Calculated properties

Task: estimate the PBEsol result for Ag2CuAlTe4 in I-4, no. 82.
Answer: mean atomic volume 28.4 Å^3/atom

Task: estimate the WC result for Zr4O2SbS in P-6m2 (+2.25% shear strain between [0001] and [1-100]).
Answer: density of states N(E) averaged over approximately E_F ± 0.2 eV 0.514 states/eV per atom

Task: estimate the HSE06 result for Cs3LuF6 in Fm-3m, no. 225.
Answer: computed direct band gap 7.663 eV

Task: estimate the r2SCAN result for MgRh6Pd in C2/m, no. 12 (remark: doubtful: it includes the strain energy of another functional's geometry).
Answer: E_form -0.08 eV atom⁻¹

Q: What does PBEsol give for CaAg6Sb2 in P4/mmm?
A: The compression modulus is 75 GPa.

Q: What does HSE06 give for MnPtAg2 in P4/mmm (at 2.5 GPa)?
A: The net magnetic moment μ is 1.21 μ_B/atom.

Q: What does r2SCAN give for RbPtO6I in P312, no. 149?
A: The elastic stiffness constant C33 is 55.04 GPa, the elastic stiffness constant C44 is 15.02 GPa, the polycrystalline Poisson's ratio ν (Hill average) is 0.305, the speed of sound (longitudinal, polycrystalline) is 4.133 km s⁻¹, the polycrystalline transverse sound velocity is 2.189 km s⁻¹ and the Debye temperature (elastic) is 285.6 K.

Q: What does SevenNet-0+D3(BJ) (machine-learned potential) give for Ga8TeSe4S3 in P3m1, no. 156?
A: The mean atomic volume is 24.0 Å^3/atom.

Task: estimate the SevenNet-l3i5 (machine-learned potential) result for Sc3RhCo2Ge3 in Amm2 (remark: without LO-TO splitting).
Answer: highest phonon wavenumber at q = 0 (without LO–TO splitting) 273 cm^-1

Task: estimate the PBEsol result for Cd4ZnS5 in I-4m2, no. 119 (-2.4% biaxial strain in the (001) plane, other dimensions held).
Answer: strong-absorption onset (α = 10 μm⁻¹) 2.861 eV, reflectance at 589 nm 21.37 %, refractive index at 589 nm 2.692, refractive index at 193 nm 2.245 and absorption index k at 193 nm 1.907

Q: What does HSE06 give for Sn2SiGe3Se12 in P1, no. 1?
A: The computed direct band gap is 2.150 eV.

Q: What does PBEsol give for SrCuSBr in P4/nmm?
A: The mean atomic volume is 22.4 Å^3/atom.

Task: estimate the PBEsol result for Pt3O8 in R-3, no. 148 (+1% biaxial strain in the (0001) plane).
Answer: computed energy band gap 0.00 eV

Q: What does PBEsol0 give for CuCd2GaS4 in I-42m, no. 121?
A: The computed direct band gap is 2.477 eV.

Task: estimate the PBEsol result for Ir7Ni3 in C2/m, no. 12 (+1.5% biaxial strain in the (001) plane).
Answer: computed energy band gap 0.00 eV

Task: estimate the PBEsol+DMFT result for Hf3V2C2N3 in R3m, no. 160.
Answer: largest lasting magnetic moment of any d shell in the paramagnetic regime 0.306 Bohr magnetons, largest instantaneous d-shell magnetic moment 1.797 Bohr magnetons and quasiparticle mass renormalization 1.280

Task: estimate the HSE06 result for MgCdZnSe3 in P63mc, no. 186 (at 6 GPa).
Answer: lattice parameter a 4.055 Å, length of lattice vector c 20.05 Å, D_calc 5.107 g/cc, mean nearest-neighbour distance 2.461 Å, minimum distance from Mg to its nearest neighbors 2.481 Å and longest Mg–X distance (X = first-shell neighbor) 2.500 Å

Task: estimate the LDA result for Ir7Pd2 in P-62m, no. 189.
Answer: density of states N(E) averaged over approximately E_F ± 0.2 eV 1.309 states/eV per atom

Task: estimate the r2SCAN result for BeMnTe2 in I-42d, no. 122 (remark: doubtful: two programs disagree under PBEsol).
Answer: conduction-band effective mass 1.24 m_0

Q: What does rVV10 give for Ta2Se in P4/nmm, no. 129 (-2% biaxial strain in the (001) plane)?
A: The density of states N(E) averaged over approximately E_F ± 0.2 eV is 0.762 states/eV per atom and the average in-plane normal stress (+ tensile, − compressive) is -5.744 GPa.

Q: What does rev-vdW-DF2 give for mercury(I) iodide in I4/mmm, no. 139 (at 2 GPa)?
A: The directionally averaged hole effective mass (harmonic mean) is 0.367 m_0.

Q: What does PBEsol give for SrEu4Mg in P4/mmm, no. 123?
A: The G_VRH is 11.94 GPa, the E_VRH is 29.10 GPa, the elastic stiffness constant C11 is 31.64 GPa, the elastic stiffness constant C12 is 5.93 GPa, the elastic stiffness constant C13 is 14.25 GPa and the elastic stiffness constant C33 is 23.11 GPa.

Q: What does PBEsol give for SrPdFeAs2 in F222, no. 22?
A: The mean atomic volume is 19.2 Å^3/atom.

Task: estimate the HSEsol result for TlIF6 in R-3m (on the lattice of CsIF6).
Answer: strong-absorption onset (α = 10 μm⁻¹) 4.916 eV, reflectance at 589 nm 6.580 %, refractive index at 589 nm 1.690, absorption index k at 589 nm 0.000, refractive index at 193 nm 1.425 and absorption index k at 193 nm 0.061

Task: estimate the LAK result for Ta2MoGe2Si4 in C2, no. 5 (at 6 GPa).
Answer: mean atomic volume 14.5 Å^3/atom

Task: estimate the r2SCAN result for Ba3Ag3Cd2InGe6 in F222 (+2.25% shear strain between [010] and [100]).
Answer: density of states N(E) averaged over approximately E_F ± 0.4 eV 0.247 states/eV per atom, strain energy E_s 1.581 meV atom⁻¹ and shear component of the stress tensor 0.930 GPa

Task: estimate the r2SCAN result for Sc2PSe in Pmmn, no. 59.
Answer: mean atomic volume 19.6 Å^3/atom

Q: What does PBEsol give for CdZn3Te4 in P-4m2, no. 115?
A: The D_calc is 5.808 g/cc, the mean nearest-neighbour distance is 2.651 Å, the lattice parameter a is 4.355 Å, the length of lattice vector c is 12.35 Å and the mean distance between the tellurium site and the 4 closest atoms is 2.670 Å.

Task: estimate the TPSS result for AlB4N5 in I-4, no. 82 (-3% uniaxial strain along [001]).
Answer: computed energy band gap 3.70 eV

Q: What does PBEsol give for LaFe4Al8 in I4/mmm, no. 139 (-2.25% biaxial strain in the (001) plane)?
A: The net magnetic moment μ is 0.40 μ_B/atom.

Task: estimate the r²SCAN+rVV10 result for Zr4AlIn in Cm (remark: doubtful: it includes the strain energy of another functional's geometry).
Answer: energy difference ΔE with respect to the P-6m2 ordered configuration -4.782 meV atom⁻¹

Q: What does PBEsol give for TiHf2VO8 in C222 (-1% biaxial strain in the (100) plane)?
A: The net magnetic moment μ is 0.08 μ_B/atom.